Calculated properties

amorphous In-Ga-Zn oxide (In:Ga:Zn = 2:1:2), O atom (bonded to 1 In, 1 Ga and 1 Zn; 3.14 Å from the defect) at interstitial H (charge -1; as H on metal; nearest metals In at 1.8 Å, In at 2.2 Å, Ga at 2.7 Å, Zn at 2.8 Å and Ga at 2.9 Å) by DFT (r2SCAN) (remark: such values missed their lab check; a learned potential made the glass; usually not the lowest form at this charge) → nuclear quadrupole coupling constant C_Q of ¹⁷O 4.16 MHz, η_Q 0.51
unmodified tungsten (110), ordered monolayer of the thiol C11H25NS (R-SH → RS* + ½ H2, R = 11-aminoundecyl), coverage 4.72 molecules nm⁻², 1 per surface cell by optB88-vdW on rev-vdW-DF2 geometries (remark: not checked against measurements) → grafting energy per molecule from the vapour onto the ungrafted surface (favourable when negative) -3.61 eV
Zn2SnO4 (P4122), point defect Ti(Sn), chemical potentials referenced to the elemental phases by rev-vdW-DF2 with HSE06 band edges (remark: not checked against measurements) → formation energy ΔE_f with the Fermi level at the center of the bandgap -4.18 eV, most stable charge state with the Fermi level at midgap 0.00 e
PdSi (Pnma), free-standing 0.64 nm diameter [100] nanowire, 12 atoms per repeat, as Pd6Si6, 300 K, current along the wire by PBEsol + non-self-consistent spin-orbit coupling on rescaled r²SCAN geometries (remark: not checked against measurements; very sensitive to the Fermi level) → ballistic conductance 1.12 G₀, ballistic electrical conductance divided by cross-section area 0.276 ×10¹⁵ S/m², ballistic conductance per area normalized to the bulk value 0.460, electrical conductivity normalized to the bulk value for the same constant relaxation time 0.130
SiH3SiH2 on the Si-terminated IrSi(011) surface (axes b < a < c) with a precoverage of 7.6 Si per nm², lateral cell area: 1.57 nm² by r²SCAN+rVV10//rev-vdW-DF2 (remark: the same calculation in rev-vdW-DF2 missed its lab check on clean surfaces; an adsorbate has partly split) → change in E_ads with respect to the pristine surface (positive = less strongly bound) 1.40 eV
In0.5Ga0.5P(001)-(2×2):H, those unreacted P-H bonds that were held in place (3 per cell) around the step Zn(CH3)2(g) + H* → ZnCH3* + CH4(g) (at a surface P atom; with one H on each dimer), A_cell = 1.3 nm² by finite-field PBEsol (remark: not checked against measurements; each bond is taken as a local mode) → total integrated IR intensity of their stretching bands before the step (out-of-plane polarization) 6 km/mol
HfO2 (Pca21), Sr(Hf)–Va(O) pair, charge +1, spin 1/2, on the O site with 3 Hf at a mean 2.10 Å, about C1 symmetry, nucleus: Hf with 7 O at 2.09 to 2.24 Å, 3.79 Å from the atom with the most spin by DD-PBE0 on HSE06 geometries (remark: this charge is never the stable one; the electron may be partly the host's own) → N↑ − N↓ in the atom's Voronoi cell 0.001 electrons
glassy As2Se3, one H2O molecule by r²SCAN+rVV10 (remark: not checked against measurements; a learned potential made the glass) → ΔE_sol (free gas → lowest-energy site, negative if exothermic, median over 5 cells) -0.60 eV, dissolution energy at the most favorable site including zero-point energy (referenced to the free gas, negative for binding, median across 5 cells) -0.53 eV
Hf0.5Zr0.5O2/SiO2 on Si(001), O atom (bonded to 2 Si at 1.59 to 1.67 Å with an angle of 138°; 1.6 Å from the defect's centre; 0.1 Å into the Si from the Si/SiO2 interface at the channel's lower face) at a Si dangling bond (backed by two Si and one O) (charge +1; 1.0 Å into the Si from the Si/SiO2 interface at the channel's lower face) in a stack by hybrid DFT (HSE06) (remark: one small model of the interface) → q_IAO(O) in the ground state -0.86 e
amorphous 3:2:1 indium-gallium-zinc oxide, Zn atom (neighbours O at 1.97, 2.02, 2.05, 2.14 and 2.16 Å; nearest metal In at 2.84 Å), undefected host, quenched structure no. 4 by HSE06 ΔSCF on r²SCAN geometries (remark: not checked against measurements; a learned potential made the glass) → Zn 2p chemical shift in binding energy, referenced to the average of all Zn sites in the defect-free film -0.04 eV
Cu (Fm-3m), Ni_Cu + C_i defect complex, cell with 108 lattice sites, defect–defect distance 3.13 Å, 3 bridging host atoms, C 6-fold coordinated to Cu by DFT (r2SCAN) → relaxation volume change ΔV_rel on pairing -0.1 Å^3, maximum host-atom displacement 0.12 Å, partial charge on nickel from Bader analysis -0.05 e, d_min(Ni-Cu) 2.49 Å, Ni off-site displacement 0.04 Å, partial charge on carbon from Bader analysis -0.92 e
TiSi2 (Cmcm), C migration by the interstitial mechanism by PBEsol on rescaled r²SCAN geometries (remark: not checked against measurements) → energy barrier to diffusion parallel to the (010) plane uncorrected for zero-point vibrations 1.75 eV, activation energy for migration in the (010) plane including r2SCAN zero-point energy 1.71 eV
initial complex of ReF6 with Al(C2H5)3 on the gas-phase ligand-exchange pathway to Re(C2H5)F5 + Al(C2H5)2F, doublet spin state by PBE0-D3(BJ)//ωB97X-D3(BJ) (remark: not checked against measurements; strong spin-orbit coupling is left out) → ΔH_298 with respect to the isolated reactants -34.1 kJ mol⁻¹
wurtzite AlN, O(N)–Zr(Al) pair, charge -2, atom: Zr with 1 O at 2.10 Å and 4 N at 2.14 to 2.94 Å, part of the defect by r²SCAN ΔSCF (remark: such values missed their lab check, which had only other elements) → ΔE_B(Zr 3d) relative to Zr_Al (q = +1) -3.38 eV, initial-state component of the Zr 3d XPS chemical shift, referenced to zirconium substituting for aluminum in the +1 charge state -2.68 eV, final-state component of the Zr 3d CLS (vs. Zr_Al with q = +1) -0.70 eV
(10-10)-oriented β-Si3N4 with 4.5 NH2 and 4.5 NH surface species per nm², band of the scissor of NH2 bonded to Si (4 modes per cell) at the reacting site after the step N-H* + HfCl4 → N-HfCl3* + HCl, A_cell = 1.3 nm² by DFT-PBEsol (remark: such values missed their lab check in r2SCAN+rVV10; the product may have lower forms) → intensity-weighted band centre (harmonic) 1508 cm⁻¹
ordered Mg0.125Zn0.875Se (F-43m), point defect Mo(Zn), chemically ordered alloy, 4b site, 4 Se neighbors, mean bond length 2.47 Å by hybrid DFT (HSE06) → d_min(Mo–Se), q = -1 2.62 Å, off-centre displacement of the Mo atom at charge -1 0.11 Å
Pb_Al at the fcc Al Σ9 (221)[1-10] symmetric tilt grain boundary, GB coverage: 1 Pb/(0.48 nm²), loading: tension along the GB normal, T: 0 K, lateral lattice: fixed, bicrystal: 80 sites, min. width: 5.6 Å, GB spacing: 14 Å by DFT-PBEsol (remark: not checked against measurements; the boundary with Pb gave way in part first, so it may depend much on the loading steps; the clean boundary gave way in part first, so it may depend much on the loading steps; too small to tell from the scatter between runs) → change in peak tensile stress relative to the pristine grain boundary -3.7 %
gaseous Sc(NH2)(OiPr)2, name: amidodiisopropoxoscandium by G0W0@ωB97X-D3(BJ)//ωB97X-D3(BJ) (remark: not checked against measurements) → electron binding energy of occupied level 1, numbered downward from the highest with degenerate levels taken together 9.0 eV, electron binding energy of occupied level 2, numbered downward from the highest with degenerate levels taken together 10.0 eV, electron binding energy of occupied level 3, numbered downward from the highest with degenerate levels taken together 12.0 eV, electron binding energy of occupied level 4, numbered downward from the highest with degenerate levels taken together 12.7 eV, electron binding energy of occupied level 5, numbered downward from the highest with degenerate levels taken together 12.9 eV, electron binding energy of occupied level 6, numbered downward from the highest with degenerate levels taken together 13.3 eV
gas-phase dissociative electron attachment e⁻ + Cr(CO)5(NCMe) → Cr(CO)4(NCMe)⁻ (rearranged) + CO, NCMe: acetonitrile by PBE0-D3(BJ)//ωB97X-D3(BJ) (remark: not checked against measurements; the double hybrid and the other functionals disagree) → thermochemical onset at 0 K 0.25 eV
A-type La2O3, point defect Si(La), N↑ − N↓ equivalent to 1 μB at q = 0 and 0 μB at q = -1, higher-lying local minimum at q = 0 by hybrid DFT (HSE06) (remark: one charge is never the lowest (negative U); such barriers missed their lab check, and real ones can be far lower) → ΔE_b for electron capture, q = 0 (classical, from potential energy curves along the configuration coordinate) 0.02 eV, nonradiative electron capture barrier in the Marcus approximation, charge state 0 before capture 0.02 eV
single-silanol-terminated (101) surface of α-cristobalite SiO2 with a hydroxyl density of 4.9 nm⁻², etch step (*NH)(*O)2SiF + HF(g) + H2O(g) → (*NH)(*O)SiF2 + *OH + H2O(g) (HF breaking the Si-O back bond, with H2O as the proton's relay; NH in place of one of the site's O neighbours), 1.63 nm² slab model by HSE06-D3(BJ)//r²SCAN+rVV10 with a CCSD(T) cluster correction (remark: r2SCAN+rVV10 missed its lab check on barriers) → activation energy from the adsorbed state 1.42 eV, barrier height relative to the separated reactants 0.26 eV, reverse barrier from the adsorbed products 0.67 eV
hydroxylated α-Al2O3(0001) (15.3 bridging OH/nm²), band of the Al-O stretch of OH bonded to two Al and Ru (2 modes per cell) at the reacting site after the step O-H* + Ru(EtCp)2 → O-Ru(EtCp)* + EtCpH, A_cell = 1.4 nm² by rev-vdW-DF2 (remark: such values missed their lab check in r2SCAN+rVV10; the product may have lower forms; less sure, as it couples to atoms that were held) → intensity-weighted band centre (harmonic) 634 cm⁻¹
baddeleyite (ZrO2), point defect Bi(Zr), net spin moment: 0 μB for charge +1, 1 μB for charge 0 by r²SCAN + one-dimensional multiphonon theory with HSE06 coupling (remark: one charge is never the lowest (negative U); other routes probably dominate; such values missed their lab check badly, and real capture can be far faster) → σ_n (direct multiphonon, 300 K, q = +1) 6.6e-20 cm²
amorphous InGaZnO4 with 6.9 OH per nm², band of the O-H stretch of hydrogen-bonded OH bonded to Al and In (one mode per cell) at the reacting site after the step O-AlCl2* + H2O → O-AlCl(OH)* + HCl (earlier: AlCl3 monomer binds at O-H and loses Cl as HCl), 1.2 nm² cell by rev-vdW-DF2 (remark: one small patch, and a learned potential made the glass; the product may have lower forms) → average interatomic distance in the bonds that stretch 1.000 Å
initially bare Ag(111), after adsorbing 1.2 N per nm², removal of one surface atom as Ag(g), 0.86 nm² cell by rev-vdW-DF2//r²SCAN+rVV10 (remark: not checked against measurements; an upper bound) → minimum removal energy over the sites sampled, any ligands coming from the surface 3.25 eV
diamond cubic Si (Fd-3m), Se on Si's site next to interstitial Ni, in its lowest form at each charge by DFT (r2SCAN) → relaxation volume in charge state 0 6.9 Å^3, (dE_f/dε_∥)_min over orientations, (001) biaxial strain, tension positive, q = 0 -86 meV/%, (dE_f/dε_∥)_max over orientations, (001) biaxial strain, tension positive, q = 0 14 meV/%, lowest slope of formation energy vs. tensile strain among defect orientations, uniaxial stress along [110], charge 0 -45 meV/%, highest slope of formation energy vs. tensile strain among defect orientations, uniaxial stress along [110], charge 0 10 meV/%
amorphous 3:1:2 indium-gallium-zinc oxide, In atom (with a share of the trapped electrons; neighbours O at 2.16, 2.21, 2.25 and 2.43 Å; nearest metal Ga at 2.73 Å; 2.66 Å from the defect) at interstitial H (charge -1; as a hydroxyl; nearest metals Ga at 2.6 Å, In at 2.7 Å, In at 2.7 Å, Zn at 2.8 Å and Zn at 2.8 Å) by DFT (r2SCAN) (remark: a learned potential made the glass; metals trap two of the electrons, and in HSE06 such forms are almost never as stable as charge +1; includes a lasting rearrangement of the glass) → increase in s-electron count within the atomic sphere relative to the same atom without the defect 0.09
a-In-Ga-Sn-O (In:Ga:Sn = 1:1:1) containing an H_i defect by DD-PBE0 (remark: a learned potential made the glass; not checked against measurements; in r2SCAN it would probably ionise first at some sites; a larger cell would probably lower r2SCAN's barrier at some sites) → site-to-site spread (SD) of the lowest single-jump barrier, metal-site H to OH, q = -1 0.40 eV
F/c-TaN(100) (cubic phase) with 2.6 F atoms nm⁻² adsorbed on the originally clean surface, reaction 1/2 F2(g) → F(surface), A = 0.77 nm² per surface cell by r²SCAN+rVV10 (remark: not checked against measurements; the starting surface has a lower form) → avg. reaction energy, initial coverage 1.3 nm⁻², final coverage as stated -4.88 eV
Ru(0001) (clean), band of the skeletal bend at C bonded to O, two Ru and W (mixed with the skeletal bend at Ru bonded to C, O and 9 Ru; the 3rd highest in wavenumber of 3 such; one mode per cell) at the reacting site after the step W(CO)6 → W(CO)5* + CO*, A_cell = 1.0 nm² by rev-vdW-DF2 (remark: not checked against measurements; the product may have lower forms) → integrated IR absorption intensity per cell, polarised along the surface normal 0.9 km/mol
polar orthorhombic (Pca21) HfO2 with Nd on 6.25% of the cation sites and compensating vacancies on 1.56% of the O sites, (001) film under -2% biaxial strain, one quasirandom Hf30Nd2O63 supercell, lowest of the unconstrained polarization-reversal paths found, 32 f.u. reversed by HSE06 on r²SCAN+rVV10 geometries (remark: 4f levels left out) → theoretical E_gap (at the transition state) 5.13 eV
ordered Mg0.25Zn0.75Se (P-43m), point defect K(i), chemically ordered alloy by DD-RSH-CAM (remark: this charge state isn't settled) → d_min(K–Se), q = -1 2.91 Å